Q: What does r²SCAN+rVV10 give for Pb2Sn4Te3Se3 [C2/m] (remark: doubtful: it includes the strain energy of another functional's geometry)?
A: The alloy formation enthalpy from the Immm parent compounds PbSn₂Te₃ and PbSn₂Se₃ is 16.62 meV/atom.

Q: What does HSE06 give for SnSb2Te4 [R-3m] (-2.4% biaxial strain in the (0001) plane)?
A: The calculated electronic band gap is 0.44 eV.

Q: What does PET-OMAD-S (machine-learned potential) give for LaRh2Si2N [I4/mmm] (remark: without LO-TO splitting)?
A: The top zone-centre optical mode is 986 cm-1.

Q: What does EAM (force field) give for Ag₅Cu [#164] (remark: without LO-TO splitting)?
A: The top zone-centre optical mode is 200 cm-1.